Calculated properties

With one-shot HSE06 on r2SCAN+rVV10 orbitals and geometries, we obtain for a free-standing (10-10) film of 4 cation layers cut from hexagonal (P-3m1) La2O3 (indices based on a 3.9 × 3.9 × 6.1 Å unit cell, bare surfaces) (remark: not checked against measurements; it may have no barrier to the lower form; only metastable; the k-mesh can miss a band edge) an electron affinity (from the bulk band edge, face with the higher vacuum level) of 0.84 eV and an electron affinity (from the bulk band edge, face with the lower vacuum level) of 0.81 eV. Calculations on amorphous 1:1:4 indium-gallium-zinc oxide (defectless) with LAK on r2SCAN geometries (remark: such values missed their lab check; a learned potential made the glass) yield a mean size of the quadrupole coupling C_Q of ¹⁷O (mean over 4 quenched samples) of 2.89 MHz, a mean size of the quadrupole coupling C_Q of ¹⁷O (lowest of 4 quenched samples) of 2.82 MHz, a mean size of the quadrupole coupling C_Q of ¹⁷O (highest of 4 quenched samples) of 2.93 MHz, a scatter (1σ) of the mean size of the quadrupole coupling C_Q of ¹⁷O (over 4 quenched samples) of 0.05 MHz, a mean size of the quadrupole coupling C_Q of ⁶⁷Zn (mean over 4 quenched samples) of 20.1 MHz and a mean size of the quadrupole coupling C_Q of ⁶⁷Zn (lowest of 4 quenched samples) of 18.6 MHz. Calculations on pseudomorphic Nb on bare TaC(100) with r2SCAN+rVV10 (remark: this method missed its lab check on wetting) yield an energy per atom to add monolayer 1 from the unstrained bulk metal (negative if it wets) of 0.50 eV, a change in surface energy from the first monolayer, against the bulk metal of 0.80 J/m² and a binding energy per atom of the first monolayer against free atoms (positive if bound) of 6.26 eV. Calculations on As_Si in β-trisilicon tetranitride (charge state -1) with r²SCAN yield a Bader charge of Si (one atom 3.7 Å from the defect's centre) of 3.07 e, a Bader charge of N (one atom 4.0 Å from the defect's centre) of -2.32 e, a Bader charge of N (mean over 2 atoms 4.9 Å from the defect's centre) of -2.32 e and a Bader charge of N (one atom 5.2 Å from the defect's centre) of -2.32 e. Calculations on C on N's site in BN (F-43m) (charge 0, spin 1/2, about C3v symmetry, nucleus: N with 4 B at 1.53 to 1.58 Å, 2.62 Å from the atom with the most spin, mean of 3 alike) with r2SCAN on HSE06 geometries yield a quadrupole coupling eQVzz/h of ¹⁴N of 0.39 MHz and a net spin on the atom (in its Voronoi cell) of 0.040 electrons. With HSE06, we obtain for interstitial H near the interface of HfO2/SiO2 on Si0.75Ge0.25(001) strained to Si (0.5 Å into the Si0.75Ge0.25 from interface 4, the lower (001) face of Si0.75Ge0.25 against SiO2, bonded to 1 Si at charge +1, bonded to 1 Si at charge -1) (remark: one site in one model; this method missed its lab check) an isotropic Si-29 hyperfine coupling of the atom with the most spin (charge state 0) of -149.3 MHz. Calculations on Sn-alloyed RP Sr₂TiO₄ (2 Ti → Sn per 4 f.u.) (lowest arrangement found, stress-free, space group P21/c, the ideal Ruddlesden-Popper cell's axes a ≤ b) with PBEsol (remark: the same calculation in PBEsol on the r2SCAN+rVV10 structure missed its lab check) yield an optical permittivity along a of 4.39, an optical permittivity along b of 4.39 and an optical permittivity along c of 4.40. With ωB97M-V//ωB97X-D3(BJ), we obtain for the gas-phase dissociative electron attachment e⁻ + AlH2(NEt2) → AlH2⁻ + NEt2 (remark: not checked against measurements) a thermochemical threshold energy at 0 K of 2.94 eV.